DFT results

Formula & Space group & Theory & States at the Fermi level per eV per atom of its element (Ba 5d) & States at the Fermi level per eV per atom of its element (Sc 3d) & States at the Fermi level per eV per atom of its element (Zn 3d) \\
\hline
Ba$_{3}$ScZn$_{4}$ & P4/mmm & DFT-r2SCAN & 0.77 & 1.11 & 0.007 \\